{"formula": "ScNaSTe", "sg": "P2₁/m", "case": "56% unlike-species pairs, Pm ordering", "xc": "PET-OMAD-S (machine-learned potential)", "E − E(R3m order, 33% unlike pairs) [meV atom⁻¹]": -3.990}